According to rev-vdW-DF2//r2SCAN+rVV10, the Ge(111) surface with each top-layer Ge bonded to one H, after 7.2 O/nm² are adsorbed (1.25 nm² cell) (remark: r2SCAN+rVV10 missed its lab check on level shifts) has a ΔV_vac relative to the unmodified surface, referenced to the bulk-like potential in the slab interior of 0.47 eV.

According to r2SCAN+rVV10, initially bare α-MoO3(010), after adsorbing 7.0 HCl per nm² (1.29 nm² cell) (remark: a rebuilt layer, which a real surface needn't reach; the slab may be too thin) has a ΔV_vac relative to the unmodified surface, referenced to the bulk-like potential in the slab interior of -0.67 eV.

At the r2SCAN+rVV10 level, 4.5 nm⁻² HCl adsorbed on β-Si3N4(10-10) with 4.5 nm⁻² NH2 and 4.5 nm⁻² NH (1.32 nm² cell) shows a ΔV_vac relative to the unmodified surface, referenced to the bulk-like potential in the slab interior of 1.07 eV.

At the rev-vdW-DF2//r2SCAN+rVV10 level, the clean InP(110) surface after uptake of 10.9 I atoms/nm² (1.47 nm² cell) (remark: a rebuilt layer, which a real surface needn't reach; r2SCAN+rVV10 missed its lab check on level shifts) shows a ΔV_vac relative to the unmodified surface, referenced to the bulk-like potential in the slab interior of 1.12 eV.

At the rev-vdW-DF2//r2SCAN+rVV10 level, GaN(0001) with a mixed termination of 75% Ga–NH2 and 25% Ga–NH3, after Br replaces 2.9 × 10¹⁴ NH2 per cm² (1.05 nm² cell) (remark: a rebuilt layer, which a real surface needn't reach; the polar slab has an unscreened field) shows a ΔV_vac relative to the unmodified surface, referenced to the bulk-like potential in the slab interior of 1.16 eV.

At the r2SCAN+rVV10 level, initially bare 4H-SiC(11-20) after adsorption of 29.8 H per nm² (1.07 nm² cell) (remark: a rebuilt layer, which a real surface needn't reach; this method missed its lab check on level shifts) shows a ΔV_vac relative to the unmodified surface, referenced to the bulk-like potential in the slab interior of -0.63 eV.

At the HSE06//r2SCAN+rVV10 level, initially clean m-WO3(001) after O → 2 Br exchange at 5.5 O sites per nm² (1.08 nm² cell) (remark: a rebuilt layer, which a real surface needn't reach) shows a ΔV_vac relative to the unmodified surface, referenced to the bulk-like potential in the slab interior of 0.12 eV.

According to r2SCAN+rVV10, initially bare Si(111), with adatoms and rest atoms (2×2), after adsorbing 3.9 HF per nm² (1.53 nm² cell) (remark: a rebuilt layer, which a real surface needn't reach; this method missed its lab check on level shifts) has a ΔV_vac relative to the unmodified surface, referenced to the bulk-like potential in the slab interior of 0.50 eV.